Simulation summary

Q: What does PBE give for the (001) surface of MnP-type ZrTe (space group Pnma) (10.5 Å film)?
A: The surface energy σ is 1.03 J m-2.